Simulation summary

a-SiO$_2$ with a surface fluorine concentration of 4.1 at./nm², etch step (*O)SiF3 + HF(g) + HF(g) → *OH + HF(g) + SiF4(g) (HF breaking the last Si-O back bond, with a second HF as the proton's relay; once the site has reacted with 2 HF), Si site, reactant r(Si-F) = 1.56, 1.57, 1.57 Å and r(Si-O) = 1.60 Å, rupture of the 1.60 Å bond, A$_{cell}$ = 1.45 nm² by HSE06-D3(BJ)//r2SCAN+rVV10 (remark: one edge is a state of the slab's back; one patch of a glass that a learned potential made; one site of one small amorphous model; the surface is metastable, as it has a lower form) -> vacuum-referenced energy of the slab's lowest unoccupied state after reaction and desorption of any volatile product -1.83 eV